DFT results

With DFT (r2SCAN), we obtain for IrBa₂Rb₂O₆ (space group C2/m, No. 12) a net magnetization of 0.00 μB per atom.
Calculations on Cr₂MnRbO₈ (space group P1̄, No. 2) with r2SCAN+U yield a net magnetization of 0.00 μB per atom.
Calculations on NpF₃ (space group P6₃/mmc, No. 194) with DFT (r2SCAN) yield a net magnetization of 1.00 μB per atom.
With r2SCAN+U, we obtain for CoMgP₄O₁₂ (space group C2/c, No. 15) a net magnetization of 0.00 μB per atom.
With DFT (r2SCAN), we obtain for CuBF₅ (space group P4/n, No. 85) a net magnetization of 0.00 μB per atom.
Calculations on PtFe₃Li₂O₈ (space group R3̄m, No. 166) with r2SCAN+U yield a net magnetization of 1.00 μB per atom.
With DFT (r2SCAN), we obtain for InIrY₄ (space group F4̄3m, No. 216) a net magnetization of 0.04 μB per atom.
Calculations on CrB₂O₄ (space group C2/c, No. 15) with r2SCAN+U yield a net magnetization of 0.00 μB per atom.
With DFT (r2SCAN), we obtain for CoPd2Sn4 (space group R-3m) a net magnetization of 0.00 μB per atom.
With r2SCAN+U, we obtain for SnCr₃Na₃O₈ (space group R3̄m, No. 166) a net magnetization of 0.00 μB per atom.
With r2SCAN+U+rVV10, we obtain for CrBaTlCl₆ (space group P3̄1c, No. 163) a net magnetization of 0.33 μB per atom.
With r2SCAN+U, we obtain for CeOF (space group P4/nmm, No. 129) a net magnetization of 0.33 μB per atom.
With r2SCAN+U, we obtain for CrMnAc₂O₆ (space group Cmmm, No. 65) a net magnetization of 0.00 μB per atom.
With DFT (r2SCAN), we obtain for Nb4MoMn5 (space group P4/mmm) a net magnetization of 0.33 μB per atom.
With r2SCAN+rVV10, we obtain for PaRbS₂ (space group R3̄m, No. 166) a net magnetization of 0.00 μB per atom.
Calculations on Ta₃GdO₉ (space group P2₁/m, No. 11) with DFT (r2SCAN) yield a net magnetization of 0.00 μB per atom.